| Crystal | Symmetry | System | Method | Remark | Substitution energy [eV] |
|---|---|---|---|---|---|
| AuCoSr₂N | #123 | substitutional gallium on the gold site (GaAu), substituted fraction x = 1/6 | BEEF-vdW | doubtful: it includes the strain energy of another functional's geometry | 1.11 |
| Al₅Co₂ | #194 | substitutional molybdenum on the aluminum site (MoAl) (next to 6 Al and 6 Co), substituted fraction x = 1/20 | r2SCAN+rVV10 | - | 1.71 |